Calculations on the reaction Zn* + 2 F* + 2 Sn(acac)2(g) → Zn vacancy + Zn(acac)2(g) + 2 SnF(acac)(g) at a top Zn atom (originally bonded to 5 F) on ZnF2(101) (1.32 nm² cell) with HSE06-D3(BJ)//r²SCAN+rVV10 (remark: r2SCAN+rVV10 missed its lab check on which materials etch) yield a total reaction energy per atom removed of 1.93 eV.
With r²SCAN+rVV10, we obtain for a Zn adatom on Ir(111) (adsorption only, no surface reaction) (remark: this method missed its lab check) a binding energy relative to the free atom (positive = bound) of 2.07 eV.
Calculations on B_Si at the coincidence-site-lattice interface between Si-terminated NiSi₂(111) and O-terminated α-quartz SiO₂(0001) (solute on an Si site, 0.7 Å from the interface, 0.88 nm²/solute, 7:4 matched surface cells, rotated 19.1°, SiO₂ strained by 2.4%/2.4%) with r²SCAN (remark: not checked against measurements; an idealized interface, with no sites tried inside the SiO2; the partner has distorted) yield a ΔE_seg from a substitutional site in bulk NiSi₂ (negative = attractive) of -1.05 eV.
Calculations on the protolytic elimination of HCl from SiHCl₂OH + H₂O to form SiHCl(OH)₂ in the gas phase with PW6B95-D3(BJ)//ωB97X-D3(BJ) (remark: the same calculation in ωB97M-V missed its lab check on activation energies; part of the path wasn't followed, so the barrier may be higher) yield an enthalpy barrier at 298 K with respect to the free reactants on the singlet potential energy surface of 50.9 kJ mol⁻¹.
With HSE06 on r²SCAN geometries, we obtain for a Zn atom (bonded to 4 O; 3.24 Å from the defect) at interstitial H (charge -1; as a hydroxyl; nearest metals Zn at 2.4 Å, Ga at 2.4 Å, Zn at 2.4 Å, Zn at 2.7 Å and Ga at 3.1 Å) in amorphous In-Ga-Zn oxide (In:Ga:Zn = 2:1:3) (remark: such values missed their lab check; a learned potential made the glass; it may ionize in a larger cell; metals trap two of the electrons, and in HSE06 such forms are almost never as stable as charge +1; the sign means little, as η is near 1) a ⁶⁷Zn quadrupolar coupling constant C_Q of -17.8 MHz.
Calculations on an O atom (bonded to 2 Ga and 2 Zn at 1.90 to 2.00 Å) in amorphous ternary oxide containing gallium and zinc in a mole ratio of 1 to 1 (no defects, quench #4) with HSE06 on r²SCAN geometries (remark: such values missed their lab check; a learned potential made the glass) yield a ¹⁷O C_Q of 1.68 MHz.
Calculations on a surface Al atom (bonded to 3 N, and to N of the adsorbate; 1.7 Å below the adsorbate-free surface's top heavy atom) beside intact adsorbed pyridine on AlN(0001), with three F for every four top Al atoms (coverage 1.00 per nm²) with HSE06 ΔSCF on r²SCAN+rVV10 geometries (remark: its lab check passed, but had no case like this; the slab has an unscreened polarization field; the slab's own field lowers the top's lines by roughly 0.55 eV against the substrate's; a bond of the surface opens) yield an Al 2p3/2 core-level shift with respect to the substrate line of 0.02 eV.
Calculations on the etch step *GeF2 + *O + HF(g) + HF(g) → *GeF2-F + *O-H + HF(g) (HF splitting its H-F bond over GeF2 and O, with a second HF as the proton's relay) on rutile GeO₂(110) covered by 5.6 terminal F and 5.6 bridging F atoms per nm² (site Ge initially bonded to O at 1.84, 1.84, 1.86, 1.86 Å and F at 1.92, 1.92 Å, 1.07 nm² cell) with RPBE//r²SCAN+rVV10 (remark: not checked against measurements; other bonds change too; sensitive to the slab's thickness; the product isn't quite the equation's) yield a reverse barrier height measured from the adsorbed product state of 0.19 eV.